DFT results

[r2SCAN+rVV10] BCl3 on an unpassivated rutile GeO2(110) surface, molecular adsorbate, areal density 0.93 nm⁻² (remark: at best metastable, as a reacted form is lower in r2SCAN+rVV10): shortest adsorbate-surface Cl(ads)···Ge(surf) contact (non-bonded) = 2.93 Å, largest Δd(B-Cl) on adsorption = -0.025 Å